Computed values

1. perovskite GdTiO3: r2SCAN+DMFT at 600 K with a fixed double counting, paramagnetic instantaneous on-site magnetic moment m_inst (DMFT) 1.339 μ_B, long-time local moment from DMFT 0.90 μ_B
2. Cu3 Nb2 O8 (space group P-1): r2SCAN+DMFT at 600 K, paramagnetic instantaneous on-site magnetic moment m_inst (DMFT) 0.943 μ_B, long-time local moment from DMFT 0.86 μ_B
3. Sr2GaIrO6 (space group C2/m): r2SCAN+DMFT at 600 K, paramagnetic instantaneous on-site magnetic moment m_inst (DMFT) 1.852 μ_B, long-time local moment from DMFT 1.38 μ_B, PM-state E_gap (DMFT) 0.0 eV
4. Cr2 N6 Th3 (space group I4/mmm): r2SCAN+DMFT at 600 K, paramagnetic instantaneous on-site magnetic moment m_inst (DMFT) 2.413 μ_B, long-time local moment from DMFT 1.72 μ_B, PM-state E_gap (DMFT) 0.0 eV
5. gamma-LiFeO2 (space group I4_1/amd): PBEsol+DMFT at 600 K, paramagnetic instantaneous on-site magnetic moment m_inst (DMFT) 4.714 μ_B, long-time local moment from DMFT 4.69 μ_B, PM-state E_gap (DMFT) 3.5 eV